DFT results

compound, case, functional, remark, result
clean (001)-oriented C54 TiSi₂ surface, "surface Si atom (bonded to Si and 4 Ti, and to W of the adsorbate; 0.1 Å below the adsorbate-free surface's top heavy atom; one of 2 alike) beside intact adsorbed WCl5, coverage 0.64 per nm²", r²SCAN ΔSCF on r²SCAN+rVV10 geometries, "its lab check passed, but had no case like this; the thin slab distorts; the surface is metastable, as it has a lower form; at best metastable, as a reacted form is lower", "BE(Si 2p3/2) relative to the Fermi edge with single-line experimental calibration 99.16 eV; silicon 2p3/2 core-electron binding energy shift (ΔCEBE) from the same level in the substrate 0.18 eV; Si 2p3/2 XPS shift due to initial-state effects, measured from the substrate's own peak 0.15 eV; final-state contribution to the Si 2p3/2 core-level shift relative to the substrate peak 0.03 eV"
"NH₂/NH-terminated a-Si₃N₄ (4.3 NH₂ nm⁻², 4.3 NH nm⁻²)", "Si atom (in a molecule with no bond to the surface; bonded to N and 3 C) of intact adsorbed SiMe3(NMe2), coverage 0.86 per nm²", r²SCAN ΔSCF on r²SCAN+rVV10 geometries, "its lab check passed, but had no case like this; one small patch, and a learned potential made the glass; the surface is metastable, as it has a lower form", "binding energy E_b of the silicon 2p3/2 level with respect to the vacuum level of the surface without adsorbates (calibrated to one measured line) 105.26 eV; silicon 2p3/2 core-electron binding energy shift (ΔCEBE) from the same level in the substrate 0.02 eV; Si 2p3/2 XPS shift due to initial-state effects, measured from the substrate's own peak -0.50 eV; final-state contribution to the Si 2p3/2 core-level shift relative to the substrate peak 0.52 eV"
"HfO₂(001) (monoclinic, fluorinated, bridging F: 7.6 nm⁻²)", "Si atom (in SiH3; bonded to 3 H, and to O of the surface) of reacted trisilylamine (split into H6NSi2 (on Hf) and SiH3 (on O)), coverage 0.95 per nm²", HSE06 ΔSCF on r²SCAN+rVV10 geometries, "its lab check passed, but had no case like this; one of several forms of this termination; the surface is metastable, as it has a lower form; other products may be lower", binding energy E_b of the silicon 2p3/2 level with respect to the vacuum level of the surface without adsorbates (calibrated to one measured line) 107.48 eV
amorphous SiO2 with 4.1 F per nm², "surface Si atom (bonded to 4 O, and to N of the adsorbate; 1.2 Å below the adsorbate-free surface's top heavy atom) beside intact adsorbed Hf(NEtMe)4, coverage 0.69 per nm²", r²SCAN ΔSCF on r²SCAN+rVV10 geometries, "its lab check passed, but had no case like this; one small patch, and a learned potential made the glass; the surface is metastable, as it has a lower form", "binding energy E_b of the silicon 2p3/2 level with respect to the vacuum level of the surface without adsorbates (calibrated to one measured line) 109.04 eV; silicon 2p3/2 core-electron binding energy shift (ΔCEBE) from the same level in the substrate -0.46 eV; Si 2p3/2 XPS shift due to initial-state effects, measured from the substrate's own peak 0.07 eV; final-state contribution to the Si 2p3/2 core-level shift relative to the substrate peak -0.53 eV"
clean TiN(100), "Si atom (in C3H10NSi; bonded to N and 3 C) of the adsorbed product of the step SiMe3(NHSiMe3) → SiMe3* + NHSiMe3*, coverage 0.86 per nm²", RPBE ΔSCF on r²SCAN+rVV10 geometries, "its lab check passed, but had no case like this; the program warned about the relaxation's electronic state; the product may have lower forms; the hole is probably overscreened in this small cell", BE(Si 2p3/2) relative to the Fermi edge with single-line experimental calibration 101.23 eV
clean p(2×2)-reconstructed Si₀.₅Ge₀.₅(100) surface with asymmetric dimers, "surface Si atom (bonded to Si and 2 Ge, and to Ru of the adsorbate; 0.4 Å below the adsorbate-free surface's top heavy atom) beside intact adsorbed Ru(EtCp)2, coverage 0.82 per nm²", HSE06 ΔSCF on r²SCAN+rVV10 geometries, "its lab check passed, but had no case like this; one random arrangement of the alloy; partly dissociated, with a bond stretched by over 18%", binding energy E_b of the silicon 2p3/2 level with respect to the vacuum level of the surface without adsorbates (calibrated to one measured line) 104.21 eV; silicon 2p3/2 core-electron binding energy shift (ΔCEBE) from the same level in the substrate -0.01 eV
(2×2)-O_hcp/Ru(0001) at θ_O = 0.25, "Si atom (in C4H11NSi; bonded to H and N, and to O and Ru of the surface) of reacted SiH3(NEt2) (split into C4H11NSi (on O and Ru) and 2 × H (on Ru)), coverage 0.99 per nm²", r²SCAN ΔSCF on r²SCAN+rVV10 geometries, "its lab check passed, but had no case like this; other products may be lower", BE(Si 2p3/2) relative to the Fermi edge with single-line experimental calibration 100.17 eV
"(2×1)-reconstructed Si(100) surface with one Si–OH and one Si–H per dimer, all Si–OH on the same side of the row", "surface Si atom (bonded to O and 2 Si, and to C of the adsorbate; 1.4 Å below the adsorbate-free surface's top heavy atom) beside reacted NiCp2 (inserted into a surface Si-Si bond), coverage 0.85 per nm²", PBEsol ΔSCF on r²SCAN+rVV10 geometries, "its lab check passed, but had no case like this; the surface is metastable, as it has a lower form; other products may be lower", binding energy E_b of the silicon 2p3/2 level with respect to the vacuum level of the surface without adsorbates (calibrated to one measured line) 104.62 eV; silicon 2p3/2 core-electron binding energy shift (ΔCEBE) from the same level in the substrate 0.91 eV
bare Cu(100) surface, "Si atom (bonded to 4 H, and to 2 Cu of the surface) of intact adsorbed SiH4, coverage 0.99 per nm²", r²SCAN ΔSCF on r²SCAN+rVV10 geometries, "its lab check passed, but had no case like this; at best metastable, as a reacted form is lower", BE(Si 2p3/2) relative to the Fermi edge with single-line experimental calibration 100.11 eV
"bare NiSi (010) substrate (Pnma axes, b < a, c)", "surface Si atom (bonded to 4 Ni and Si, and to Hf and I of the adsorbate; 0.1 Å below the adsorbate-free surface's top heavy atom) beside intact adsorbed HfI4, coverage 0.89 per nm²", r²SCAN ΔSCF on r²SCAN+rVV10 geometries, "its lab check passed, but had no case like this; the thin slab distorts; the surface is metastable, as it has a lower form; partly dissociated, with a bond stretched by over 18%; at best metastable, as a reacted form is lower", "BE(Si 2p3/2) relative to the Fermi edge with single-line experimental calibration 99.32 eV; silicon 2p3/2 core-electron binding energy shift (ΔCEBE) from the same level in the substrate -0.25 eV; Si 2p3/2 XPS shift due to initial-state effects, measured from the substrate's own peak -0.16 eV; final-state contribution to the Si 2p3/2 core-level shift relative to the substrate peak -0.09 eV"
F/a-Al₂O₃ at 7.2 F atoms nm⁻², "Si atom (bonded to 2 N and 2 C) of intact adsorbed SiMe2(NMe2)2, coverage 0.90 per nm²", HSE06 ΔSCF on r²SCAN+rVV10 geometries, "its lab check passed, but had no case like this; one small patch, and a learned potential made the glass; the surface is metastable, as it has a lower form", binding energy E_b of the silicon 2p3/2 level with respect to the vacuum level of the surface without adsorbates (calibrated to one measured line) 108.55 eV
"bare cubic TaN(100), distorted", "Si atom (in SiH2; bonded to 2 H, and to N of the surface) of reacted SiH3Cl (split into SiH2 (on N and Ta), H (on Ta) and Cl (on Ta)), coverage 0.65 per nm²", r²SCAN ΔSCF on r²SCAN+rVV10 geometries, "its lab check passed, but had no case like this; the thin slab distorts; the surface is metastable, as it has a lower form; the slab is probably too thin, so it may be 0.4 eV off; other products may be lower", BE(Si 2p3/2) relative to the Fermi edge with single-line experimental calibration 100.54 eV
bare Pd(111) surface, "Si atom (in C3H9Si; bonded to 3 C, and to Pd of the surface) of reacted SiHMe3 (split into C3H9Si (on Pd) and H (on Pd)), coverage 0.95 per nm²", r²SCAN ΔSCF on r²SCAN+rVV10 geometries, "its lab check passed, but had no case like this; other products may be lower", BE(Si 2p3/2) relative to the Fermi edge with single-line experimental calibration 99.14 eV
bare W(110) surface, "Si atom (in SiH; bonded to H, and to 4 W of the surface) of the adsorbed product of the step SiH2* → SiH* + H* (earlier: SiH4 dissociates at its bond to H, then the fragment gives H to the face), coverage 0.88 per nm²", RPBE ΔSCF on r²SCAN+rVV10 geometries, "its lab check passed, but had no case like this; the product may have lower forms", BE(Si 2p3/2) relative to the Fermi edge with single-line experimental calibration 98.72 eV
clean Cu₂O(111), "Si atom (in SiH3; bonded to 3 H, and to O and 2 Cu of the surface) of reacted Si2H6 (split into SiH3 (on Cu and O) and SiH3 (on Cu)), coverage 0.81 per nm²", PBEsol ΔSCF on r²SCAN+rVV10 geometries, "its lab check passed, but had no case like this; another termination may be more stable; the surface is metastable, as it has a lower form; includes a rearrangement of the slab; other products may be lower", binding energy E_b of the silicon 2p3/2 level with respect to the vacuum level of the surface without adsorbates (calibrated to one measured line) 106.55 eV
bare Co(0001), "Si atom (in SiH; bonded to H, and to 3 Co of the surface) of the adsorbed product of the step SiH3* → SiH2* + H* (earlier: SiH4 dissociates at its bond to H), coverage 1.19 per nm²", PBEsol ΔSCF on r²SCAN+rVV10 geometries, "its lab check passed, but had no case like this; the product may have lower forms", BE(Si 2p3/2) relative to the Fermi edge with single-line experimental calibration 99.45 eV